First-principles data

optB88-vdW//rev-vdW-DF2 predicts that the reaction Ir(CH2CHCH)(CO)3* → Ir(CO)3* + CH2CHCH* on Si-terminated IrSi(011) (axes b < a < c) (remark: the same calculation in rev-vdW-DF2 missed its lab check; a lower path, on which other bonds change too, may exist) has a barrier height from the adsorbed reactant to the transition state of 0.89 eV.
HSE06 hybrid DFT predicts that the monoclinic P21/c phase of HfO2 with 6.25 cat.% Y, a compensating O-vacancy site fraction of 1.56% and an uncompensated one of 1.56% (unstressed, disorder represented by a single Hf30Y2O62 quasirandom cell) (remark: not checked against measurements) has a smallest of the three pseudocubic lattice parameters of 5.144 Å, an intermediate-length cell edge in the pseudocubic setting of 5.187 Å and a largest of the three pseudocubic cell lengths of 5.312 Å.
RPBE//rev-vdW-DF2 predicts that SiBr2I on Si-terminated C54-TiSi2(111) (remark: the same calculation in rev-vdW-DF2 missed its lab check) has a formation energy ΔE_f with respect to gaseous HBr, SiH4, HI and H2 of -2.15 eV.
r2SCAN meta-GGA predicts that Tc on Ga's site in zinc-blende GaP (F-43m) (net spin 0 μB at charge 0 and 1 μB at charge -1) (remark: such barriers missed their lab check, and real ones can be far lower) has a Marcus barrier for electron capture in charge state 0 of 0.09 eV.
harmonic transition-state theory on r2SCAN+rVV10//rev-vdW-DF2 predicts that the reaction AlH2(CH2CHCH2)* → AlH(CH2CHCH2)* + H* on Al/Ni-terminated NiAl(110) (remark: the same calculation in rev-vdW-DF2 missed its lab check on barriers) has a log10 of the rate constant of the forward reaction in s⁻¹ at 200 °C of 13.0, a log10 of the rate constant of the forward reaction in s⁻¹ at 300 °C of 13.1, a log10 of the rate constant of the forward reaction in s⁻¹ at 400 °C of 13.1, a log10 of the site-normalized backward rate constant in s⁻¹ at unit coverages, 300 °C of 10.1 and a log10 of the reaction probability per gas-surface collision at 300 °C of 0.0.
r2SCAN+rVV10 in VASP gives GaCl3 on hydroxyl-covered β-Ga2O3(010), terminal OH density 5.8 nm⁻², bridging OH density 5.8 nm⁻² (molecular adsorbate, areal density 0.73 nm⁻²) (remark: not checked against measurements; counts from the monomer, though the vapour can be largely dimers) an adsorption energy E_ads (negative = exothermic) of -1.98 eV.
r2SCAN+rVV10 predicts that scandium-doped ZrO2 in the polar Pca2_1 phase, Sc on 6.25% of cation sites with compensating V_O on 1.56% of O sites (Zr30Sc2O63 SQS supercell, one configuration, matched to the polar phase's (111) plane at -1% biaxial strain, own lowest-energy orientation) (remark: not checked against measurements) has a smallest of the three pseudocubic lattice parameters of 5.047 Å, an intermediate-length cell edge in the pseudocubic setting of 5.077 Å and a largest of the three pseudocubic cell lengths of 5.235 Å.
HSE06 on r2SCAN geometries gives an O atom (bonded to 1 Ga and 3 Zn; 3.73 Å from the defect) at interstitial H (charge +1; as a hydroxyl; nearest metals Ga at 2.4 Å, Zn at 2.5 Å, Zn at 2.5 Å, Ga at 2.7 Å and Ga at 2.8 Å) in a-GaZnO (Ga:Zn = 2:1) (remark: such values missed their lab check; a learned potential made the glass) a C_Q (e²qQ/h) of ¹⁷O of 2.66 MHz.
r2SCAN meta-GGA predicts that a Zn atom (bonded to 4 O; 3.79 Å from the defect) at an O vacancy holding one H (charge +1; as H on metal; the missing O was bonded to 2 Ga and 1 Zn; nearest metals Ga at 1.8 Å, Zn at 1.8 Å, Ga at 2.9 Å, Zn at 3.8 Å and Ga at 3.9 Å) in amorphous form of InGaZnO4 (remark: not checked against measurements; a learned potential made the glass; without the cell's charged background, about 0.2 eV higher per unit of positive charge; with the core hole its sign may differ) has a Zn 1s binding energy shift in the initial-state approximation, relative to the Zn mean in the pristine film of 0.37 eV and a change in the atom's initial-state Zn 1s binding energy on introducing the defect of 0.22 eV.
r2SCAN on r2SCAN+rVV10 geometries gives a self-supporting (112)-cut sheet of tetragonal anatase (I41/amd) TiO2 made up of 6 layers of cations (each surface carrying 1 added H2O per 29 Å²) (remark: not checked against measurements; sensitive to the arrangement of H) an abs. face-to-face vacuum-level offset of 0.00 eV.
r2SCAN meta-GGA predicts that an O atom (bonded to 1 In and 2 Ga; 2.81 Å from the defect) at an O vacancy holding two H (charge 0; as two H on metals; the missing O was bonded to 4 Ga; nearest metals Ga at 1.6 Å, Ga at 2.1 Å, Ga at 2.3 Å, Ga at 2.3 Å and Ga at 3.2 Å) in a-InGaO (In:Ga = 1:2) (remark: not checked against measurements; a learned potential made the glass; with the core hole its sign may differ) has an O 1s binding energy shift in the initial-state approximation, relative to the O mean in the pristine film of -0.23 eV and a change in the atom's initial-state O 1s binding energy on introducing the defect of -0.03 eV.
DFT (PBEsol) gives wurtzite Al0.67Sc0.33N with 8.33% Ga on the cation sublattice ((0001) epitaxial film, biaxial strain of -3%, alloy modelled by one Al28Sc16Ga4N48 SQS, spatially uniform P reversal passing through hexagonal BN-like layers) (remark: not checked against measurements) a polarization reversal barrier of 435.2 meV per formula unit and an energy of the switched state relative to the initial state, with the dopant sites unchanged of 1.2 meV per formula unit.
RPBE//rev-vdW-DF2 gives the step in which adsorbed CH2C(O)CHCO and adsorbed O react to give adsorbed CHC(O)CHCO and adsorbed OH on Ru(10-11) (remark: not checked against measurements) a reaction energy with each species adsorbed separately of 0.76 eV.
transition-state theory on ωB97M-V//PBE0-D3(BJ) predicts that the gas-phase reaction Ni(dmamp)2 + NH3 → Ni(NH2)(dmamp) + Hdmamp (dmamp: 1-dimethylamino-2-methyl-2-propoxo) (remark: not checked against measurements; the saddle lies below the separated products; a ground state's spin is unsure; spin-contaminated; the products need a change of spin; the barrier from the reactants' complex may be much higher) has a base-10 logarithm of the per-molecule reaction rate in s⁻¹ at 200 °C and p(co-reactant) = 100 Pa of -6.3, a base-10 logarithm of the per-molecule reaction rate in s⁻¹ at 300 °C and p(co-reactant) = 100 Pa of -4.8 and a base-10 logarithm of the per-molecule reaction rate in s⁻¹ at 400 °C and p(co-reactant) = 100 Pa of -3.6.
rev-vdW-DF2//r2SCAN+rVV10 gives the reaction Mg* + 2 F* + 2 CH4(g) → Mg vacancy + Mg(CH3)2(g) + 2 HF(g) at a top Mg atom (originally bonded to 5 F) on MgF2 surface with (110) orientation (1.58 nm² surface cell) (remark: r2SCAN+rVV10 missed its lab check on which materials etch) a total reaction energy per atom removed of 9.55 eV.
DD-PBE0 on HSE06 geometries gives Zr_Si in low quartz (SiO2) (charge -1, spin 1/2, about C2 symmetry, nucleus: Si with 4 O at 1.60 to 1.62 Å, 4.96 Å from the atom with the most spin, mean of 2 alike) (remark: a lower, rearranged state exists) a Voronoi spin population of the atom of 0.001 electrons.
B3LYP-D4/C-PCM predicts that the second transition state in the aqueous cleavage of the Si-H bond of Si(GeH3)2(OH)-H (a cluster model of SiGe) by water (3 further explicit waters, in pure water, associative path; at this point: Si-H breaks and H transfer) has a Si–H(leaving group) distance of 1.770 Å and a magnitude of the imaginary vibrational frequency of 926 1/cm.
rev-vdW-DF2//r2SCAN+rVV10 predicts that the reaction [C4H11N]* + MoO2Cl2 → [C4H11N]·MoO2Cl2 at a full inhibitor layer of butylamine (bound by BuNH2 → C4H11N*; 1.7 per nm²), less one molecule per cell, on a-Si3N4 slab terminated by NH2 (4.3 nm⁻²) and NH (4.3 nm⁻²) (1.16 nm² supercell) (remark: not checked against measurements; its edge-sharing tetrahedra may be unusually reactive; one patch of a glass that a learned potential made; the reference layer relaxed to a lower form; the slab has a lower form) has a saddle-point energy relative to the isolated reactants of 0.38 eV, a transition-state energy relative to the adsorbed state of 1.87 eV, an energy change of reaction from isolated reactants to adsorbed products of -0.20 eV and a net reaction energy with reactants and products at infinite separation of 0.68 eV.
harmonic transition-state theory on r2SCAN+rVV10//rev-vdW-DF2 gives BH3* → BH2* + H* on Mo(110) precovered with 8.0 O/nm² (surface cell area 1.12 nm²) (remark: the same calculation in rev-vdW-DF2 missed its lab check on clean surfaces' barriers; the layer rearranges into a higher form than its reference, and a lower one may exist) a log10 of the rate constant of the forward reaction in s⁻¹ at 200 °C of 11.1, a log10 of the rate constant of the forward reaction in s⁻¹ at 300 °C of 11.5 and a log10 of the rate constant of the forward reaction in s⁻¹ at 400 °C of 11.8.
r2SCAN+rVV10 predicts that wurtzite Ga0.75Sc0.25N with 12.5% La on the cation sublattice (fully relaxed, single Ga30Sc12La6N48 SQS, single domain) (remark: not checked against measurements) has a piezoelectric tensor component e33 of 1.91 C/m², a piezoelectric tensor component e31 of -0.59 C/m², a piezoelectric tensor component e15 of -0.39 C/m² and a piezoelectric stress constant e31,f of a clamped thin film of -1.61 C/m².
HSE06 on r2SCAN geometries predicts that an O atom (bonded to 1 Ga and 3 Zn at 1.92 to 2.09 Å) in amorphous multicomponent oxide with In, Ga and Zn cations in a mole ratio of 1:3:6 (undefected host, quenched structure no. 2) (remark: such values missed their lab check; a learned potential made the glass) has a C_Q (e²qQ/h) of ¹⁷O of -1.74 MHz.
r2SCAN meta-GGA predicts that an O atom (bonded to 1 Ga and 1 Zn; to 1 Ga and 2 Zn without the defect; 3.37 Å from the defect) at an O vacancy (charge 0; the missing O was bonded to 2 In and 2 Zn; nearest metals In at 2.1 Å, Zn at 2.1 Å, Zn at 2.6 Å, In at 3.2 Å and In at 3.5 Å) in amorphous multicomponent oxide with In, Ga and Zn cations in a mole ratio of 4:2:3 (remark: not checked against measurements; a learned potential made the glass; it may ionize in a larger cell; includes a lasting rearrangement of the glass; with the core hole its sign may differ) has an O 1s binding energy shift in the initial-state approximation, relative to the O mean in the pristine film of -1.09 eV and a change in the atom's initial-state O 1s binding energy on introducing the defect of -0.70 eV.
RPBE-D3//r2SCAN+rVV10 predicts that SF6 adsorbed on bare MgO(100) (coverage 0.71 per nm², intact) (remark: not checked against measurements) has an adsorption energy E_ads (negative = exothermic) of -0.21 eV.
r2SCAN+rVV10//rev-vdW-DF2 gives Me-amd* + SiCl3* formation from SiCl3N(C(CH3)(NCH3))(CH3)* on (100)-oriented, Co/Si-terminated CoSi (Me-amd: N,N'-dimethylacetamidinate) (remark: not checked against measurements; a lower, chelated state may have been missed; the slab's lower magnetic state isn't used) a reaction energy with each species adsorbed separately of -1.63 eV.